DFT results

Within HSE06@PBE, a 2D sheet of monoclinic BiSb3Se3Te3 in Cm, no. 8 (2L) is found to have a computed band gap of 0.62 eV.